Calculated properties

TaSiC2 (P63mc) by SevenNet-0 (machine-learned potential) (remark: doubtful: it relaxed to a cell whose proportions differ from the given one's by over 8%) → polycrystalline shear modulus in the Voigt-Reuss-Hill approximation 62.43 GPa, aggregate Young's modulus Y (VRH) 168.5 GPa, elastic stiffness coefficient c11 284.8 GPa, elastic stiffness coefficient c12 136.4 GPa, elastic stiffness coefficient c13 159.4 GPa, elastic stiffness coefficient c33 213.4 GPa
TaW2Mo2C5 (P3m1), P3m1 order with 17% unlike pairs by DFT (PBEsol) → DOS near EF (about ±0.4 eV) 0.290 states/eV per atom, energy measured from that of the P3m1 ordering with an unlike-pair fraction of 7% 0.057 meV atom⁻¹